Simulation summary

| Compound | Symmetry | Case | Functional | Remark | Result |
|---|---|---|---|---|---|
| Co2 Fe1 Zr1 | C2/m | neutral Co-on-Fe antisite (site 1 of 2), relative to the pure elements, supercell of 36 atoms | BEEF-vdW | doubtful: it includes the strain energy of another functional's geometry | defect formation enthalpy ΔHf 0.1 eV |
| Ga1 I5 Rb4 | I4 | (110) face, film thickness 15.9 Å | MS-PBEl | - | electron affinity (EA) 1.1 eV |
| Hf2Se3Te | P2/m | neutral Se vacancy (site 3 of 3), 24-atom cell | PBEsol | doubtful: the moment doesn't fit the electron count, so bands are partly filled on this k-mesh | total spin magnetic moment of the cell 1.643 Bohr magnetons; maximum local spin moment 0.232 Bohr magnetons |
| ordered Hg0.5Zn0.5S | Cm | - | r2SCAN | - | harmonic mean of the directional hole effective masses 0.270 m_e |
| ordered Sn0.2Ge0.8 | C2/m | neutral Ge monovacancy (site 4 of 4), periodic cell with 30 atoms | HSE06 | - | DOS within ~0.4 eV of EF 0.192 states/eV per atom |
| Ba5Se2S2Te | Cm | - | HSE06 | - | energy relative to the composition-weighted average of Ba5Se4Te and Ba5S4Te in their I4/m forms 3.281 meV/atom |
| Ag3 Au1 | C2/m | (010) face, film thickness 5.7 Å | r2SCAN | - | average nearest-neighbor distance 2.788 Å; film thickness measured between the outermost atomic centers 4.175 Å; closest atom–atom distance 2.771 Å |
| Hf2 N7 Ti5 | R-3m | O at the N position (site 1 of 4), O doping level: 14.3% | r2SCAN | doubtful | cell parameter along the c axis 53.37 Å |